Computed values

formula; space group; system; method; remark; surface energy [J/m²]
orthorhombic Pd4Ag; Immm, no. 71; (010) face, 7.8 Å slab; PET-OMAD-S (machine-learned potential); -; 1.61
orthorhombic CuAsSe; Pnma, no. 62; (100) face, 11.6 Å slab; optB88-vdW; doubtful: it includes the strain energy of another functional's geometry; 0.53
rhombohedral Mg4Ag3Sn; R-3m, no. 166; (11-20) face, 9.5 Å slab; HSEsol; doubtful: it includes the strain energy of another functional's geometry; 0.79
monoclinic TiTa5; P21/m, no. 11; (010) face, 9.2 Å slab; DFT-r2SCAN; -; 2.44
Fr2MgF4; I4/mmm; (100) surface, 8.4 Å film; DFT-r2SCAN; -; 0.33
hexagonal TiCuAl; P-6m2, no. 187; (11-20) face, 10.5 Å slab; DFT-HSE06; doubtful: it includes the strain energy of another functional's geometry; 1.96
γ′-Ni3Al; Pm-3m; (311) surface, 6.4 Å film; HSEsol; doubtful: it includes the strain energy of another functional's geometry; 2.49
tetragonal SrRhNiGa2; I-4m2, no. 119; (100) face, 8.2 Å slab; DFT-HSE06; doubtful: it includes the strain energy of another functional's geometry; 1.16